Crystal  Case  Functional  Remark  Thermochemical threshold Eth(0 K) [eV]
the gas-phase ion-pair formation e⁻ + GaH3(py) → GaH3⁻ + pyridine⁺ + e⁻  py: pyridine  ωB97M-V//ωB97X-D3(BJ)  not checked against measurements  9.79